First-principles data

| Crystal | Space group | Functional | Net moment [μB per atom] |
|---|---|---|---|
| Na<sub>3</sub>BeF<sub>5</sub> | P4/nmm | DFT (r2SCAN) | 0.00 |
| RbGeI<sub>3</sub> | Pna2<sub>1</sub> | r2SCAN+rVV10 | 0.00 |
| Mn5Si3-type Y<sub>5</sub>Si<sub>3</sub> | - | DFT (PBE) | 0.00 |
| cubic CsSnI3 | Pm-3m | DFT (r2SCAN) | 0.00 |
| K<sub>2</sub>In<sub>7</sub> | P-3m1 | DFT (r2SCAN) | 0.00 |
| CsCuHF<sub>5</sub> | Ama2 | DFT (r2SCAN) | 0.00 |
| cubic perovskite KPaO<sub>3</sub> | - | DFT (r2SCAN) | 0.00 |
| Cs<sub>2</sub>GeI<sub>3</sub>Cl | Imm2 | r2SCAN+rVV10 | 0.00 |
| Cs<sub>2</sub>RbHgH<sub>4</sub>F | I4/mcm | r2SCAN+rVV10 | 0.00 |
| Cs<sub>3</sub>BiO<sub>4</sub> | Pmmn | r2SCAN+rVV10 | 0.00 |
| HfCuGeAs | P4/nmm | DFT (r2SCAN) | 0.00 |
| BaSiN<sub>2</sub> | P4<sub>1</sub>2<sub>1</sub>2 | DFT (r2SCAN) | 0.00 |